Computed values

[r2SCAN] La2ScRh4Sn3 (P-4m2): mean Bader charge (La) = 1.56 e, mean Bader charge (Sc) = 1.47 e, mean Bader charge (Rh) = -1.16 e, mean Bader charge (Sn) = 0.02 e
[r2SCAN+rVV10] SrCaCdAs2 (Cmc21): mean Bader charge (Sr) = 1.44 e, mean Bader charge (Ca) = 1.40 e, mean Bader charge (Cd) = 0.25 e, mean Bader charge (As) = -1.55 e
[r2SCAN+rVV10] SrLa4Te5 (C2/m): mean Bader charge (Sr) = 1.42 e, mean Bader charge (La) = 1.51 e, mean Bader charge (Te) = -1.49 e
[r2SCAN] La5Ga2P (Pnma): mean Bader charge (La) = 1.07 e, mean Bader charge (Ga) = -1.72 e, mean Bader charge (P) = -1.93 e
[r2SCAN+rVV10] C11H9NO2 (P-1): mean Bader charge (C) = 0.26 e, mean Bader charge (H) = 0.08 e, mean Bader charge (O) = -1.18 e, mean Bader charge (N) = -1.24 e
[r2SCAN] Y3Au2Ga3 (Cmcm): mean Bader charge (Y) = 1.69 e, mean Bader charge (Au) = -1.61 e, mean Bader charge (Ga) = -0.62 e
[r2SCAN+U] YMn2AlO2(BO3)2 (Pc): mean Bader charge (Y) = 2.22 e, mean Bader charge (Mn) = 1.57 e, mean Bader charge (Al) = 2.58 e, mean Bader charge (B) = 2.41 e, mean Bader charge (O) = -1.60 e
[r2SCAN] La2MgSnN (P4/mmm): mean Bader charge (La) = 1.42 e, mean Bader charge (Mg) = 1.43 e, mean Bader charge (Sn) = -2.18 e, mean Bader charge (N) = -2.09 e